Calculated properties

With r2SCAN+rVV10, we obtain for YScTe2 (Imm2) a site moments (Y) of 0.31 μB and a site moments (Sc) of 0.55 μB.